{"compound": "Ir3Fe", "space_group": "Cmcm", "method": "PET-OMat-S (machine-learned potential)", "volume [Å³/atom]": 13.9}
{"compound": "ordered MgHfPt₂Sb₀.₅As₁.₅", "space_group": "No. 5", "system": "(001) biaxial strain, ε = -0.8%", "method": "SevenNet-l3i5 (machine-learned potential)", "volume [Å³/atom]": 20.0}
{"compound": "ordered ZrSe₁.₅Te₀.₅", "space_group": "No. 187", "method": "rev-vdW-DF2", "volume [Å³/atom]": 26.3}
{"compound": "Cs2SiF6", "space_group": "Fm-3m", "method": "PBEsol", "static permittivity": 5.4}